DFT results

Formula  System  Functional  Remark  Result
gas-phase reaction ScCp3 → ScCp2 + Cp  -  a collision-limit estimate on ωB97M(2)//PBE0-D3(BJ)  not checked against measurements  log10 of an upper bound on the high-pressure rate constant in s⁻¹ (200 °C) -13.5; log10 of an upper bound on the high-pressure rate constant in s⁻¹ (300 °C) -7.5; log10 of an upper bound on the high-pressure rate constant in s⁻¹ (400 °C) -3.3
gas-phase reaction Sc(mmp)3 → Sc(mmp)2 + mmp  mmp: 1-methoxy-2-methyl-2-propoxo  a collision-limit estimate on r²SCAN-D4//PBE0-D3(BJ)  not checked against measurements  log10 of an upper bound on the high-pressure rate constant in s⁻¹ (200 °C) -34.7; log10 of an upper bound on the high-pressure rate constant in s⁻¹ (300 °C) -24.8; log10 of an upper bound on the high-pressure rate constant in s⁻¹ (400 °C) -17.9
gas-phase reaction SnF4(NH3) → SnF4 + NH3  -  a collision-limit estimate on PBE0-D3(BJ)  not checked against measurements  log10 of an upper bound on the high-pressure rate constant in s⁻¹ (200 °C) 4.4; log10 of an upper bound on the high-pressure rate constant in s⁻¹ (300 °C) 6.5; log10 of an upper bound on the high-pressure rate constant in s⁻¹ (400 °C) 8.1
gas-phase reaction Hf(NMe2)3(OMe) → Hf(NMe2)3 + OMe  -  a collision-limit estimate on ωB97M(2)//PBE0-D3(BJ)  not checked against measurements  log10 of an upper bound on the high-pressure rate constant in s⁻¹ (200 °C) -37.5; log10 of an upper bound on the high-pressure rate constant in s⁻¹ (300 °C) -27.7; log10 of an upper bound on the high-pressure rate constant in s⁻¹ (400 °C) -20.8
gas-phase reaction SeCl(NMe2) → SeCl + NMe2  -  a collision-limit estimate on ωB97M-V//PBE0-D3(BJ)  not checked against measurements  log10 of an upper bound on the high-pressure rate constant in s⁻¹ (200 °C) -6.2; log10 of an upper bound on the high-pressure rate constant in s⁻¹ (300 °C) -1.9; log10 of an upper bound on the high-pressure rate constant in s⁻¹ (400 °C) 1.1
gas-phase reaction Mo(OMe)5 → Mo(OMe)4 + OMe  -  a collision-limit estimate on ωB97M(2)//PBE0-D3(BJ)  not checked against measurements; a ground state's spin is unsure  log10 of an upper bound on the high-pressure rate constant in s⁻¹ (200 °C) -15.4; log10 of an upper bound on the high-pressure rate constant in s⁻¹ (300 °C) -9.6; log10 of an upper bound on the high-pressure rate constant in s⁻¹ (400 °C) -5.6
gas-phase reaction MoO2Br2 → MoO2Br + Br  -  a collision-limit estimate on ωB97M-V//PBE0-D3(BJ)  not checked against measurements  log10 of an upper bound on the high-pressure rate constant in s⁻¹ (200 °C) -18.9; log10 of an upper bound on the high-pressure rate constant in s⁻¹ (300 °C) -12.6; log10 of an upper bound on the high-pressure rate constant in s⁻¹ (400 °C) -8.1
gas-phase reaction [Ti(SH)4]2 → 2 Ti(SH)4  -  a collision-limit estimate on ωB97M-V//PBE0-D3(BJ)  not checked against measurements; at the collision or kT/h limit  log10 of an upper bound on the high-pressure rate constant in s⁻¹ (300 °C) 13.1
the gas-phase reaction AlCl2(OtBu) → AlCl(OtBu) + Cl  -  a collision-limit estimate on ωB97M-V//PBE0-D3(BJ)  not checked against measurements  log10 of an upper bound on the high-pressure rate constant in s⁻¹ (200 °C) -37.9; log10 of an upper bound on the high-pressure rate constant in s⁻¹ (300 °C) -28.3; log10 of an upper bound on the high-pressure rate constant in s⁻¹ (400 °C) -21.6
gas-phase reaction Ti(OH) → Ti + OH  -  a collision-limit estimate on PBE0-D3(BJ)  not checked against measurements; a ground state's spin is unsure  log10 of an upper bound on the high-pressure rate constant in s⁻¹ (200 °C) -34.9; log10 of an upper bound on the high-pressure rate constant in s⁻¹ (300 °C) -26.1; log10 of an upper bound on the high-pressure rate constant in s⁻¹ (400 °C) -19.9
gas-phase reaction Fe(MeCp)2 → Fe(MeCp) + MeCp  -  a collision-limit estimate on PBE0-D3(BJ)  not checked against measurements; a ground state's spin is unsure  log10 of an upper bound on the high-pressure rate constant in s⁻¹ (200 °C) -19.3; log10 of an upper bound on the high-pressure rate constant in s⁻¹ (300 °C) -12.0; log10 of an upper bound on the high-pressure rate constant in s⁻¹ (400 °C) -6.9
the gas-phase reaction [AlMe2(SH)]2 → 2 AlMe2(SH)  -  a collision-limit estimate on ωB97M(2)//PBE0-D3(BJ)  not checked against measurements  log10 of an upper bound on the high-pressure rate constant in s⁻¹ (200 °C) 3.5; log10 of an upper bound on the high-pressure rate constant in s⁻¹ (300 °C) 6.4; log10 of an upper bound on the high-pressure rate constant in s⁻¹ (400 °C) 8.4
the gas-phase reaction SiCpH3 → SiH3 + Cp  -  a collision-limit estimate on ωB97M(2)//PBE0-D3(BJ)  not checked against measurements  log10 of an upper bound on the high-pressure rate constant in s⁻¹ (200 °C) -14.6; log10 of an upper bound on the high-pressure rate constant in s⁻¹ (300 °C) -8.8; log10 of an upper bound on the high-pressure rate constant in s⁻¹ (400 °C) -4.7
gas-phase reaction Pd(tfac)2 → Pd(tfac) + tfac  tfac: trifluoroacetylacetonato  a collision-limit estimate on PBE0-D3(BJ)  not checked against measurements  log10 of an upper bound on the high-pressure rate constant in s⁻¹ (200 °C) -14.9; log10 of an upper bound on the high-pressure rate constant in s⁻¹ (300 °C) -8.4; log10 of an upper bound on the high-pressure rate constant in s⁻¹ (400 °C) -3.8
the gas-phase reaction Y(OEt)3 → Y(OEt)2 + OEt  -  a collision-limit estimate on ωB97M-V//PBE0-D3(BJ)  not checked against measurements  log10 of an upper bound on the high-pressure rate constant in s⁻¹ (200 °C) -32.3; log10 of an upper bound on the high-pressure rate constant in s⁻¹ (300 °C) -23.4; log10 of an upper bound on the high-pressure rate constant in s⁻¹ (400 °C) -17.1
gas-phase reaction ZrF4(PH3) → ZrF4 + PH3  -  a collision-limit estimate on PBE0-D3(BJ)  not checked against measurements  log10 of an upper bound on the high-pressure rate constant in s⁻¹ (200 °C) 12.3; log10 of an upper bound on the high-pressure rate constant in s⁻¹ (300 °C) 13.0
gas-phase reaction GaMe2(OMe) → GaMe(OMe) + Me  -  a collision-limit estimate on r²SCAN-D4//PBE0-D3(BJ)  not checked against measurements  log10 of an upper bound on the high-pressure rate constant in s⁻¹ (200 °C) -13.4; log10 of an upper bound on the high-pressure rate constant in s⁻¹ (300 °C) -7.9; log10 of an upper bound on the high-pressure rate constant in s⁻¹ (400 °C) -4.0
gas-phase reaction Zr(CF3)(OMe)3 → Zr(CF3)(OMe)2 + OMe  -  a collision-limit estimate on r²SCAN-D4//PBE0-D3(BJ)  not checked against measurements; a species has a lower, rearranged form  log10 of an upper bound on the high-pressure rate constant in s⁻¹ (200 °C) -30.6; log10 of an upper bound on the high-pressure rate constant in s⁻¹ (300 °C) -21.8; log10 of an upper bound on the high-pressure rate constant in s⁻¹ (400 °C) -15.7
gas-phase reaction TaF4(OH) → TaF3(OH) + F  -  a collision-limit estimate on ωB97M(2)//PBE0-D3(BJ)  not checked against measurements  log10 of an upper bound on the high-pressure rate constant in s⁻¹ (200 °C) -46.4; log10 of an upper bound on the high-pressure rate constant in s⁻¹ (300 °C) -35.2; log10 of an upper bound on the high-pressure rate constant in s⁻¹ (400 °C) -27.4
gas-phase reaction MoCl5(SH) → MoCl5 + SH  -  a collision-limit estimate on CCSD(T)//PBE0-D3(BJ)  not checked against measurements  log10 of an upper bound on the high-pressure rate constant in s⁻¹ (200 °C) 9.2; log10 of an upper bound on the high-pressure rate constant in s⁻¹ (300 °C) 10.7; log10 of an upper bound on the high-pressure rate constant in s⁻¹ (400 °C) 11.8
gas-phase reaction W(CO)5(CNMe) → W(CO)5 + CNMe  CNMe: methyl isocyanide  a collision-limit estimate on CCSD(T)//PBE0-D3(BJ)  not checked against measurements  log10 of an upper bound on the high-pressure rate constant in s⁻¹ (200 °C) -4.5; log10 of an upper bound on the high-pressure rate constant in s⁻¹ (300 °C) -0.5; log10 of an upper bound on the high-pressure rate constant in s⁻¹ (400 °C) 2.3
gas-phase reaction Ti(OMe)4(NMe3) → Ti(OMe)4 + NMe3  -  a collision-limit estimate on r²SCAN-D4//PBE0-D3(BJ)  not checked against measurements; at the collision or kT/h limit  log10 of an upper bound on the high-pressure rate constant in s⁻¹ (300 °C) 13.1
gas-phase reaction VI → V + I  -  a collision-limit estimate on r²SCAN-D4//PBE0-D3(BJ)  not checked against measurements; a ground state's spin is unsure  log10 of an upper bound on the high-pressure rate constant in s⁻¹ (200 °C) -23.7; log10 of an upper bound on the high-pressure rate constant in s⁻¹ (300 °C) -17.1; log10 of an upper bound on the high-pressure rate constant in s⁻¹ (400 °C) -12.4
gas-phase reaction As(OH) → As + OH  -  a collision-limit estimate on PBE0-D3(BJ)  not checked against measurements  log10 of an upper bound on the high-pressure rate constant in s⁻¹ (200 °C) -19.2; log10 of an upper bound on the high-pressure rate constant in s⁻¹ (300 °C) -13.2; log10 of an upper bound on the high-pressure rate constant in s⁻¹ (400 °C) -9.0
gas-phase reaction SbEtCl2 → SbCl2 + Et  -  a collision-limit estimate on r²SCAN-D4//PBE0-D3(BJ)  not checked against measurements  log10 of an upper bound on the high-pressure rate constant in s⁻¹ (200 °C) -3.7; log10 of an upper bound on the high-pressure rate constant in s⁻¹ (300 °C) 0.4; log10 of an upper bound on the high-pressure rate constant in s⁻¹ (400 °C) 3.2
gas-phase reaction TiCl3(NC4H8) → TiCl3 + NC4H8  NC4H8: pyrrolidino  a collision-limit estimate on ωB97M(2)//PBE0-D3(BJ)  not checked against measurements  log10 of an upper bound on the high-pressure rate constant in s⁻¹ (200 °C) -15.8; log10 of an upper bound on the high-pressure rate constant in s⁻¹ (300 °C) -9.7; log10 of an upper bound on the high-pressure rate constant in s⁻¹ (400 °C) -5.4
the gas-phase reaction GeMe3(CF3) → GeMe2(CF3) + Me  -  a collision-limit estimate on r²SCAN-D4//PBE0-D3(BJ)  not checked against measurements  log10 of an upper bound on the high-pressure rate constant in s⁻¹ (200 °C) -15.8; log10 of an upper bound on the high-pressure rate constant in s⁻¹ (300 °C) -9.8; log10 of an upper bound on the high-pressure rate constant in s⁻¹ (400 °C) -5.5
gas-phase reaction SnH3(NMe2) → SnH2(NMe2) + H  -  a collision-limit estimate on ωB97M(2)//PBE0-D3(BJ)  not checked against measurements  log10 of an upper bound on the high-pressure rate constant in s⁻¹ (200 °C) -16.4; log10 of an upper bound on the high-pressure rate constant in s⁻¹ (300 °C) -10.6; log10 of an upper bound on the high-pressure rate constant in s⁻¹ (400 °C) -6.5
gas-phase reaction Te(tBu)2 → Te(tBu) + tBu  -  a collision-limit estimate on PBE0-D3(BJ)  not checked against measurements; spin-orbit coupling is treated only roughly  log10 of an upper bound on the high-pressure rate constant in s⁻¹ (200 °C) 0.5; log10 of an upper bound on the high-pressure rate constant in s⁻¹ (300 °C) 4.0; log10 of an upper bound on the high-pressure rate constant in s⁻¹ (400 °C) 6.4
gas-phase reaction GaH3(OH2) → GaH3 + H2O  -  a collision-limit estimate on r²SCAN-D4//PBE0-D3(BJ)  not checked against measurements  log10 of an upper bound on the high-pressure rate constant in s⁻¹ (200 °C) 9.9; log10 of an upper bound on the high-pressure rate constant in s⁻¹ (300 °C) 10.8; log10 of an upper bound on the high-pressure rate constant in s⁻¹ (400 °C) 11.5
gas-phase reaction SiH3(dmae) → SiH3 + dmae  dmae: 2-dimethylaminoethoxo  a collision-limit estimate on PBE0-D3(BJ)  not checked against measurements  log10 of an upper bound on the high-pressure rate constant in s⁻¹ (200 °C) -27.7; log10 of an upper bound on the high-pressure rate constant in s⁻¹ (300 °C) -19.4; log10 of an upper bound on the high-pressure rate constant in s⁻¹ (400 °C) -13.6
the gas-phase reaction GaH2(OiPr) → GaH2 + OiPr  -  a collision-limit estimate on ωB97M(2)//PBE0-D3(BJ)  not checked against measurements  log10 of an upper bound on the high-pressure rate constant in s⁻¹ (200 °C) -26.4; log10 of an upper bound on the high-pressure rate constant in s⁻¹ (300 °C) -18.6; log10 of an upper bound on the high-pressure rate constant in s⁻¹ (400 °C) -13.1